BEEF-vdW run on Ba₂HfPdO₆ in Fm3̄m, #225 finished: Poisson's ratio (Voigt–Reuss–Hill average) = 0.237, polycrystalline longitudinal elastic wave velocity vl = 5.858 km/s, polycrystalline shear wave velocity = 3.437 km/s, Debye temperature from elastic wave velocities = 469.8 K
r2SCAN run on In₃Ga₂P₃As₂ in R3m, #160 finished: hole eff. mass (directional harmonic avg.) = 0.140 m_0, G_VRH = 36.71 GPa, Hill-averaged Young's modulus = 93.38 GPa, elastic constant C11 = 121.0 GPa, elastic constant C12 = 41.46 GPa
HSE06 run on α-WC, +1.6% [0001] uniaxial strain (remark: without LO-TO splitting) finished: highest-frequency Γ mode without LO–TO splitting = 633 cm-1
LDA run on NaLiSe in P4/nmm finished: electron band mass = 0.23 m_0
MACE-MPA-0 (machine-learned potential) run on KRhO₂ in P3̄m1, #164 finished: E_form = -1.12 eV atom⁻¹
BLYP run on CaInFeF₆ in P312, #149 (remark: doubtful: it includes the strain energy of another functional's geometry) finished: E_form = -2.79 eV atom⁻¹
PET-OMAD-S (machine-learned potential) run on Mg3HgSe4 in P-43m finished: volume per atom = 26.8 Å³ per atom
PBEsol run on CsNaPdH2 in I4mm finished: computed bandgap = 0.37 eV